Compound  Symmetry  Case  Method  Result
Sn3In2AlIr4  No. 10  -  OFR2  electronic DOS in a window of about ±0.4 eV centered on the Fermi energy 0.352 states/eV per atom
Mg2ZnO3  Cmmm  neutral O vacancy (site 2 of 4), 48-atom cell  HSE  calculated largest energy gap near the Fermi level 3.143 eV; calculated E_gap (HOMO-LUMO) 3.143 eV
Ru2TiHf3  No. 38  -  r²SCAN  ΔEf -0.52 eV/atom
PdRhCa2N  No. 123  substitutional carbon impurity at the nitrogen site, 1 out of 6  GGA-PBEsol  substitution energy E_sub 1.77 eV